| Crystal | Space group | Functional | Density [g/cm³] | Mean distance to the nearest neighbour [Å] | Lattice constant a [Å] | Mean distance from the Cd site to its 4 nearest neighbours [Å] |
|---|---|---|---|---|---|---|
| HgCd3Se4 | P-43m | HSE06 hybrid DFT | 6.088 | 2.662 | 6.152 | 2.660 |